bare NiAl(110), ordered monolayer of the phosphonic acid C7H9O3P (R-PO(OH)2 → RPO3H* + ½ H2, R = benzyl), 3.46 molecules per nm², 2 per cell by BEEF-vdW on rev-vdW-DF2 geometries (remark: not checked against measurements) → reaction energy per molecule relative to the uncoated surface and gas-phase molecules (negative = favorable) -2.35 eV, substrate work function before coating 4.91 eV
Ga diffusion along the (10-11)[1-210] symmetric tilt grain boundary in hcp Ru by DFT (PBEsol) (remark: the same calculation in r2SCAN missed its lab check) → relative stability of substitutional Ga (energy above the lowest-energy Ga state there) 0.00 eV, relative stability of the Ga_Ru–V_Ru pair (energy above the most stable Ga state there) 2.01 eV
4H-carborundum (space group P6$_3$mc), vacant C site next to a S atom occupying a C lattice site, hk configuration on C sites, total magnetic moment 0 μ_B for q = +2 and 1 μ_B for q = +1 by r2SCAN + one-dimensional multiphonon theory with HSE06 coupling (remark: from an extrapolated curve; other routes probably dominate; such values missed their lab check badly, and real capture can be far faster) → electron capture cross section by direct multiphonon emission at 300 K for the defect in charge state +2 6.1e-18 cm²
wurtzite aluminium nitride, Zr atom occupying an Al lattice site, charge -1, spin 1, about C3v symmetry, nucleus: Al with 4 N at 1.83 to 1.90 Å, 3.2 Å from the atom with the most spin, mean of 6 alike by r2SCAN on HSE06 geometries (remark: the isotropic part lacks core polarization) → ²⁷Al Fermi contact coupling A$_{iso}$ 12.4 MHz, axial part b of the aluminum-27 hyperfine interaction (A∥ = A$_{iso}$ + 2b) 0.66 MHz
hydroxylated monoclinic HfO$_2$($\bar{1}$11) with terminal and bridging OH densities of 2.3 and 2.3 nm⁻² respectively, band of the symmetric Hf-O stretch of OH bonded to two Hf (mixed with the bend of OH bonded to two Hf; Hf-O stretch of OH bonded to two Hf; 2 modes per cell) at the reacting site before the step O-H* + O-HfCl3* → (O)2HfCl2* + HCl (earlier: HfCl4 binds at O-H and loses Cl as HCl), cell area 1.3 nm² by r2SCAN+rVV10 → mean internuclear distance r of the bonds taking part in the stretch 2.117 angstrom, longitudinal Cartesian force constant between the bonded atoms 6.4 eV/Å²
β-gallium sesquioxide (space group C2/m), vacant Ga site next to a Be atom occupying a Ga lattice site, charge -1, spin 1/2, on the Ga site with 4 O at a mean 1.84 Å and the Ga site with 6 O at a mean 2.00 Å, about C1 symmetry, nucleus: Ga with 5 O at 1.86 to 2.05 Å, 2.72 Å from the atom with the most spin by HSE06 hybrid DFT (remark: this charge is never the stable one; the ground state is unsure; the isotropic part lacks core polarization) → ⁶⁹Ga A-tensor eigenvalue of least magnitude -8.50 MHz, ⁶⁹Ga principal hyperfine coupling constant (second largest in magnitude) -11.5 MHz, largest-magnitude principal value of the ⁶⁹Ga hyperfine tensor -11.6 MHz
amorphous Ga-Zn oxide (Ga:Zn = 2:1), Ga atom (bonded to 4 O; 3.10 Å from the defect) at an O vacancy holding two H (charge +2; as one H on metal and a hydroxyl; the missing O was bonded to 2 Ga and 1 Zn; nearest metals Zn at 1.7 Å, Ga at 1.8 Å, Ga at 3.1 Å, Ga at 3.3 Å and Ga at 3.3 Å) by LAK on r2SCAN geometries (remark: such values missed their lab check; a learned potential made the glass; includes a lasting rearrangement of the glass) → gallium-71 quadrupolar coupling C_Q 18.9 MHz
substitutional Cl on the O site in amorphous Ga-Zn-O (Ga:Zn = 5:1) by HSE06 hybrid DFT (remark: a learned potential made the glass; not checked against measurements; a lower hop is often missed; one hop doesn't show how mobile it is) → standard deviation over sites of the lowest single-hop barrier for Cl migration, charge +1 1.00 eV
bare α-Al2O3(1-102), etch step CH3F(g) → CH3 (on 1 O) + F (on 1 Al) (CH3F breaking its C-F bond), 1.22 nm² cell by rev-vdW-DF2//r2SCAN+rVV10 (remark: not checked against measurements) → E(TS) − E(adsorbed reactants) 1.54 eV, transition-state energy minus the sum of the isolated reactant energies 0.77 eV, E$_a$ (reverse) 2.32 eV
bare C54-TiSi2(001), P atom (bonded to 3 Cl, and to Ti of the surface) of intact adsorbed PCl3, coverage 0.64 per nm² by r2SCAN ΔSCF on r2SCAN+rVV10 geometries (remark: its lab check passed, but had no case like this; the thin slab distorts; the surface is metastable, as it has a lower form; at best metastable, as a reacted form is lower) → P 2p3/2 core-level binding energy (CLBE, Fermi-level reference, aligned to one measured peak) 131.95 eV
Zn(C$_2$H$_5$)$_2$* dissociation into Zn(C$_2$H$_5$)* and C$_2$H$_5$* on I-precovered Mo(110) (5.3 I/nm²), surface cell area 1.12 nm² by RPBE//rev-vdW-DF2 (remark: the reactant is unbound in this method, so this means little) → activation energy (E$_a$) relative to the adsorbed reactant state 0.03 eV
tantalum(III) nitride (space group P$\bar{6}$2m), Pt diffusion via vacancies, substitutional on the Ta site, paired with V_Ta by r2SCAN meta-GGA (remark: not checked against measurements; may not be converged with the cell's size) → E$_b$(solute–vacancy), with E$_b$ > 0 for attraction 0.11 eV
an O vacancy with added 2 H near the interface of amorphous HfO2 on amorphous InGa3Zn2O8, 0.7 Å into the amorphous InGa3Zn2O8 from interface 1 by HISS (remark: one site in one model; a metastable level in HSE06; the passivant doesn't stay bonded at the defect; the same calculation in HSE06 missed its lab check) → Fermi level above the amorphous InGa$_3$Zn$_2$O$_8$ VBM at which charge states +3 and +2 have equal formation energy 1.93 eV
cubic (zinc blende) AlN with 12.5 cation% substitutional Mg and compensating N vacancies (4.17% of N sites), fully relaxed, single Al$_{42}$Mg$_6$N$_{46}$ SQS by DFT (PBEsol) (remark: not checked against measurements) → a lattice parameter 4.432 angstrom
cation-codoped polar orthorhombic HfO$_2$ containing Sc (9.38% of cation sites) and V (9.38% of cation sites), cell and ions relaxed to zero stress, single Hf$_{26}$Sc$_3$V$_3$O$_{64}$ SQS cell, single-domain state, 1 along the long axis, 3 along P measured from the fluorite phase by HSE06 hybrid DFT (remark: not checked against measurements) → stiffness tensor element c$_{44}$ 79 GPa, stiffness tensor element c$_{55}$ 44 GPa, stiffness tensor element c$_{66}$ 62 GPa
rutile tin(IV) oxide (space group P4$_2$/mnm), Ca atom occupying a Sn lattice site, charge -1, spin 1/2, about Cs symmetry, nucleus: Sn with 6 O at 1.96 to 2.14 Å, 2.14 Å from the atom with the most spin by PBEsol on HSE06 geometries → ∫(ρ↑ − ρ↓) dV over the atom's Voronoi cell -0.005 electrons